First-principles data

compound & symmetry & system & theory & remark & result \\
\hline
an O dangling bond (backed by one Al) near the interface of amorphous Al2O3 on monolayer MoS2 & - & 0.9 Å into the amorphous Al2O3 from interface 2, total charge 0, reaction: O-H + H′2 → O-H′ + HH′ & r²SCAN+rVV10 + transition-state theory with a kT/h prefactor & one path at one site in one model; not checked against measurements & log10 k$_{f}$ (k$_{f}$ in s⁻¹, ZPE-corrected) at 125 °C -10.8; log10 k$_{f}$ (k$_{f}$ in s⁻¹, ZPE-corrected) at 400 °C -0.9; log10(k$_{rev}$/s⁻¹) with zero-point energy correction at 125 °C -10.8; log10(k$_{rev}$/s⁻¹) with zero-point energy correction at 400 °C -0.9 \\
the reaction Ir(CH2CHCH2)(CO)* → Ir(CO)* + CH2CHCH2* on Ir(100) & - & - & optB88-vdW//rev-vdW-DF2 & this method puts whole depositions too far uphill & reaction energy E$_{rxn}$, non-interacting separate adsorbates -0.09 eV \\
wurtzite AlN & P6$_{3}$mc & $\mathrm{Mn_{Al}}$, defect charge 0, total spin 2, approximate point group C3v & r²SCAN on HSE06 geometries & - & total aluminum spin population 0.12 electrons; total manganese spin population 3.66 electrons; total nitrogen spin population 0.22 electrons \\
amorphous In-Ga oxide (In:Ga = 1:5) & - & O atom (neighbours Ga at 1.89 Å (which has 4 O), Ga at 1.90 Å (4 O), Ga at 2.02 Å (4 O); 1.98 Å from the defect) at an O vacancy (charge 0; the missing O was bonded to 3 Ga; nearest metals Ga at 1.5 Å, Ga at 1.7 Å, Ga at 1.9 Å, Ga at 3.6 Å and Ga at 3.6 Å), 1 eV broadening, energy scale calibrated to ZnO's measured peak & r²SCAN with half a core hole & not checked against measurements; a learned potential made the glass & O K-edge XANES peak height (absolute cross section, peak 1 of 5) 0.76 Mb; cross section at the 2nd of 5 maxima in the O K-edge NEXAFS 0.76 Mb; O K-edge absorption cross section at the 3rd of 5 peaks 0.87 Mb; σ$_{peak}$ (O K-edge, peak 4 of 5) 0.90 Mb; σ$_{peak}$ (O K-edge, peak 5 of 5) 0.88 Mb \\
lone Au adatom on W(110) with 0.5 ML of O preadsorbed at threefold hollows in a (2×1) pattern & - & prior to any reaction with the substrate & RPBE & the same calculation in r2SCAN+rVV10 missed its lab check & −E$_{ads}$, relative to the free atom (positive for stable adsorption) 2.38 eV \\
RuCp2 adsorbed on bare Re(0001) & - & coverage 0.95 per nm², reacted: split into RuC10H8 (on Re) and 2 × H (on Re), 2 C-H bonds opened & r²SCAN+rVV10 & this method missed its lab check; other products may be lower & ΔE$_{ads}$, reactive, from the gas phase (exothermic < 0) -2.91 eV \\
amorphous indium zinc oxide with an atomic In:Zn ratio of 5:1 & - & mean spectrum of 8 random O atoms, melt-quench model no. 3, without defects, 1 eV smearing, energy calibration from the experimental ZnO peak position & r²SCAN with a full core hole & such values missed their lab check; a learned potential made the glass & X-ray absorption onset E$_{onset}$ at the O K edge (0.25 Mb criterion) 531.40 eV; O K-edge XAS intensity-weighted average energy (IWAE, 528–548 eV) 538.22 eV; O K-edge XAS peak position (1st of 2 peaks) 533.3 eV; position of the 2nd of 2 oxygen K-edge absorption peaks 537.5 eV \\
clean rutile GeO$_{2}$ (110) surface & - & ordered monolayer of the alcohol C8H18O (R-OH → RO* + H*, R = octyl, H* on a surface anion), surface density 3.74 molecules per nm², 2 in each cell & rev-vdW-DF2 & this kind of calculation missed its lab check; sensitive to the slab's thickness; such tilts were far too large; protons moved, so the layer isn't quite the equation's product & average chain tilt angle with respect to the surface normal 48.5 deg \\
Au at the Σ3 (110) twist grain boundary in bcc Mo & - & one solute atom per 0.84 nm² & PBEsol & only its sign in r2SCAN was checked against measurements & solute-induced change in the work of separation per solute atom in the Rice-Wang model, solute staying where cleavage leaves it (negative = embrittling) -1.22 eV \\
Li on Ru's site in amorphous Ru50Zr50 & - & mean over sites & r²SCAN & not checked against measurements; a learned potential made the glass; some hops end in hardly any well; sites were chosen for an easy hop of the host's atom & E$_{m}$ (hop into adjacent Ru vacancy) 0.55 eV \\
4H-SiC & P6$_{3}$mc & ($\mathrm{Mg_{Si}}$–$\mathrm{Sc_{Si}}$) defect complex, 4H polytype, charge 0, spin 3/2, on the hexagonal site of Si and the quasi-cubic site of Si, about Cs symmetry, nucleus: C with 2 Si at 1.82 Å, 1 Mg at 2.08 Å and 1 Sc at 2.10 Å, with the most spin & HSE06 & the ground state is unsure & ¹³C hyperfine tensor eigenvalue with the smallest absolute value -3.09 MHz; principal ¹³C hyperfine coupling constant of intermediate magnitude -4.22 MHz; principal ¹³C hyperfine coupling constant of largest magnitude 50.0 MHz; core-polarization contribution to the ¹³C isotropic hyperfine coupling constant -22.1 MHz \\
interstitial H near the interface of amorphous Al2O3 on SnO(001) & - & 0.4 Å into the amorphous Al2O3 from interface 1, bonded to 1 O at charge +1, bonded to 1 Sn at charge -1 & HSE06+D3(BJ) & one site in one model & net spin magnetic moment in charge state +1 0.00 Bohr magnetons; shortest bond length of the H atom, to O, charge state +1 0.983 Å; atomic charge of H in the intrinsic atomic orbital basis, charge state +1 0.37 e \\